Compound & Space group & System & Theory & Remark & Surface energy [J/m2] \\
\hline
HfTa4Nb5 & P4/mmm & (101) surface, 12.9 Å film & r2SCAN meta-GGA & - & 2.39 \\
Zr$_2$Ta$_2$MoC$_5$ & No. 44 & (010) face, 6.8 Å thick layer & HISS & doubtful: it includes the strain energy of another functional's geometry & 1.60 \\